crystal	case	method	remark	result
reaction Rh(MeCp)(chd)* → Rh(cyclo[CH2CHCHCHCHCH])(MeCp)* + H* on Rh(100)	chd: 1,3-cyclohexadiene	harmonic transition-state theory on r2SCAN+rVV10//rev-vdW-DF2	the same calculation in rev-vdW-DF2 missed its lab check on barriers; an adsorbed state has a lower form, perhaps behind a barrier; a lower path, on which other bonds change too, may exist	log10 of the forward rate coefficient in s⁻¹ at 200 °C 4.8; log10 of the forward rate coefficient in s⁻¹ at 300 °C 6.2; log10 of the forward rate coefficient in s⁻¹ at 400 °C 7.1
reaction Ir(EtCp)(cod)* → Ir(EtCp)* + cod* on Ir(111) precovered with 5.6 NH per nm²	1.61 nm² cell, cod: 1,5-cyclooctadiene	harmonic transition-state theory on r2SCAN+rVV10//rev-vdW-DF2	the same calculation in rev-vdW-DF2 missed its lab check on clean surfaces' barriers; the layer has a lower arrangement that the search missed; the search may have missed a lower arrangement of the layer; the path may rise further; only an estimate, as no saddle converged; may be too fast, as any rise to the separated fragments isn't counted; DFT didn't follow the whole path	log10 of the forward rate coefficient in s⁻¹ at 200 °C -12.2; log10 of the forward rate coefficient in s⁻¹ at 300 °C -7.6; log10 of the forward rate coefficient in s⁻¹ at 400 °C -4.5; log10 of the probability of reaction per impinging gas molecule at 300 °C, provided the layer does not block it -14.2
breakdown of CH3OH* into CH3* and OH* on an Mo(110) surface carrying a preadsorbed Cl layer of 5.3 atoms per nm²	surface cell area 1.12 nm²	harmonic transition-state theory on rev-vdW-DF2	this method missed its lab check on clean surfaces' barriers; a structure isn't fully relaxed; a lower path, on which other bonds change too, may exist	log10 of the forward rate coefficient in s⁻¹ at 200 °C 1.3; log10 of the forward rate coefficient in s⁻¹ at 300 °C 3.5; log10 of the forward rate coefficient in s⁻¹ at 400 °C 5.1; log10 of the probability of reaction per impinging gas molecule at 300 °C, provided the layer does not block it -8.0
elementary step RuO4* → RuO3* + O* on H-covered Ru(10-15) with 14.8 preadsorbed H atoms per nm²	surface cell area 1.35 nm²	harmonic transition-state theory on optB88-vdW//rev-vdW-DF2	the same calculation in rev-vdW-DF2 missed its lab check on clean surfaces' barriers; the layer rearranges into a higher form than its reference, and a lower one may exist; the layer has a lower arrangement that the search missed; may be too fast, as any rise to the separated fragments isn't counted; further bonds break past the saddle	log10 of the forward rate coefficient in s⁻¹ at 200 °C 9.2; log10 of the forward rate coefficient in s⁻¹ at 300 °C 9.8; log10 of the forward rate coefficient in s⁻¹ at 400 °C 10.2